## a-HfO2 functionalized with OH at 6.7 groups/nm², surface Hf atom (bonded to 6 O, and to N of the adsorbate; 3.3 Å below the adsorbate-free surface's top heavy atom) beside intact adsorbed 1,2,4-triazole, surface coverage 0.84 nm⁻²
r2SCAN ΔSCF on r2SCAN+rVV10 geometries results
remark: its lab check passed, but had no case like this; one small patch, and a learned potential made the glass; its calibration, in a metal, may not carry over; less sure for a transition metal in a compound
BE(Hf 4f7/2) relative to E_vac of the surface prior to adsorption (single-line experimental calibration): 20.82 eV